{"compound": "interstitial-type O defect near the boundary of non-crystalline Al2O3 on non-crystalline In3GaZn2O8", "system": "2.6 Å from interface 2 on the a-In3GaZn2O8 side, q = +1: 1 O + 1 Zn neighbours, q = -2: 1 Ga + 1 In + 1 Zn neighbours", "method": "r2SCAN", "remark": "one site in one model; the glass itself may hold the carrier; its depth differs with its charge; the same calculation in HSE06 missed its lab check", "Et − Ev (0/-2), a-In3GaZn2O8 [eV]": 0.49}
{"compound": "O vacancy with 2 of its neighboring O swapped for 2 N, near the a-HfO2/a-In3GaZn2O8 interface", "system": "at a depth of 0.5 Å in amorphous In3GaZn2O8 from interface 1", "method": "r2SCAN", "remark": "one site in one model; the glass itself may hold the carrier; involves a charge at which two N have bonded as N2 or its anion; the defect moves or rebonds away from this site; the same calculation in HSE06 missed its lab check", "Et − Ev (+6/+5), a-In3GaZn2O8 [eV]": 0.84}